{"compound": "CdHfF6", "space_group": "Fm-3m", "method": "r2SCAN meta-GGA", "lowest optical phonon at the zone centre (negative if imaginary) [cm⁻¹]": -30.43}
{"compound": "RbLi2PBr6", "space_group": "R-3", "method": "DFT-LDA", "volume [Å³ per atom]": 28.7}
{"compound": "Zn2SbTe", "space_group": "Amm2", "method": "rev-vdW-DF2", "density of states within about 0.2 eV of the Fermi level [states/eV per atom]": 0.352, "mean Fermi velocity [10⁵ m/s]": 7.778}
{"compound": "CsRb2MnO4", "space_group": "I-4", "method": "GGA-PBEsol", "remark": "without LO-TO splitting", "highest zone-center phonon frequency [cm⁻¹]": 783}
{"compound": "Sc2Si", "space_group": "P4/nmm", "method": "r²SCAN+SOC", "computed band gap [eV]": 0.00}
{"compound": "BaSr2O3", "space_group": "P-3m1", "method": "r²SCAN-L", "volume [Å³ per atom]": 18.5}
{"compound": "rutile GeO2", "space_group": "P42/mnm", "system": "+2% uniaxial strain along [110], other dimensions held", "method": "r²SCAN-L", "energy relative to the unstrained cell [meV/atom]": 4.801, "uniaxial stress, positive in tension [GPa]": 8.687}
{"compound": "wulfenite (lead molybdenum oxide)", "system": "pressurized to 6 GPa", "method": "r2SCAN meta-GGA", "computed smallest direct gap [eV]": 2.765}
{"compound": "TiTa2Ir", "space_group": "P42/mmc", "method": "PET-OMat-S (machine-learned potential)", "bulk modulus [GPa]": 214}
{"compound": "Al4GaNPAs3", "space_group": "Cm", "method": "r2SCAN meta-GGA", "volume [Å³ per atom]": 19.5}
{"compound": "BaZrV2O8", "space_group": "P-3m1", "method": "PET-OMat-S (machine-learned potential)", "shear modulus (Hill average) [GPa]": 26.92, "Young's modulus (Hill average) [GPa]": 70.61, "elastic constant C11 [GPa]": 118.8, "elastic constant C12 [GPa]": 60.22, "elastic constant C13 [GPa]": 34.38, "elastic constant C33 [GPa]": 84.21}
{"compound": "Pd8Zn", "space_group": "I4/mmm", "method": "PET-MAD-S 1.6 (machine-learned potential)", "volume [Å³ per atom]": 14.7}
{"compound": "Zr3SSe5", "space_group": "P3m1", "system": "pressurized to 4 GPa", "method": "r²SCAN+D3(BJ)", "remark": "without LO-TO splitting", "highest zone-center phonon frequency [cm⁻¹]": 332}
{"compound": "In3GaTe4I4", "space_group": "P1", "method": "r²SCAN+D3(BJ)", "volume [Å³ per atom]": 38.5}
{"compound": "CsInRuH6", "space_group": "P312", "method": "DFT-LDA", "static dielectric constant": 13.3}
{"compound": "La2InN", "space_group": "P63/mmc", "method": "GGA-PBEsol", "elastic constant C33 [GPa]": 108.7, "elastic constant C44 [GPa]": 14.92, "Poisson's ratio (Hill average)": 0.369, "longitudinal speed of sound in a polycrystal [km/s]": 3.470, "transverse speed of sound in a polycrystal [km/s]": 1.581, "elastic Debye temperature [K]": 182.6}
{"compound": "β-strontium monoaluminate", "space_group": "P6322", "method": "MACE-MPA-0 (machine-learned potential)", "formation energy [eV per atom]": -3.17, "lab value": "SrAl2O4 (SOL-A): formation enthalpy -559.4 kcal/mol (298 K)"}
{"compound": "InTi5", "space_group": "P-6m2", "system": "pressurized to 10 GPa", "method": "optB88-vdW", "volume [Å³ per atom]": 16.7}
{"compound": "ordered CuGaS0.5Te1.5", "space_group": "C2", "system": "under biaxial strain of +1% in the (001) plane", "method": "GGA-PBEsol", "remark": "without LO-TO splitting", "highest zone-center phonon frequency [cm⁻¹]": 297}
{"compound": "ordered W0.5Mo0.5Rh", "space_group": "P4/mmm", "method": "PET-OMat-S (machine-learned potential)", "lowest optical phonon at the zone centre (negative if imaginary) [cm⁻¹]": 122.1}
{"compound": "HgMn4S2Te3", "space_group": "R3m", "system": "same cell size and shape as HgZn4S2Te3", "method": "GGA-PBEsol", "density of states within about 0.2 eV of the Fermi level [states/eV per atom]": 0.629, "spin polarisation near the Fermi level [%]": -32.90, "largest spin moment on one atom [μB]": 4.189}
{"compound": "TiWN2", "space_group": "Pmmn", "method": "r2SCAN meta-GGA", "formation energy [eV per atom]": -1.12}
{"compound": "Sr2Cu2NiO2Se2", "space_group": "I4/mmm", "method": "r²SCAN+rVV10", "net magnetic moment [μB per atom]": 0.12}
{"compound": "Cu5Si", "space_group": "P-62m", "system": "-1% uniaxial strain along [11-20]", "method": "HISS", "volume [Å³ per atom]": 11.9}